Computed values

CrB-type ZrSi (temperature: 933, phases: crystal) was studied in r2SCAN meta-GGA, where its DFT-MD volume of the crystalline solid at 933 K equals 18.09 Å³/atom.